Calculated properties

formula & system & method & ECN(Eu) & mean bond length around Eu [Å] & ECN(Hf) & mean bond length around Hf [Å] & ECN(Zr) & mean bond length around Zr [Å] \\
\hline
Pca2₁ Hf0.5Zr0.5O2 with 6.25% Eu on cation sites, compensated by vacancies on 1.56% of O sites & relaxed lattice parameters and positions (zero stress), one Hf15Zr15Eu2O63 SQS, no configurational averaging & r²SCAN+rVV10 & 6.4 & 2.307 & 6.7 & 2.132 & 6.6 & 2.141 \\